Computed values

MgSn2O3 [Pnma], self-trapped hole; r2SCAN (remark: no self-trapped carrier was found); polaron stabilization energy 0.00 eV
strontium digermanide [Pnma], (101) face, SrGe2-terminated, with Ge beneath, from the bulk band edges; HSE06; CBM depth below vacuum 3.28 eV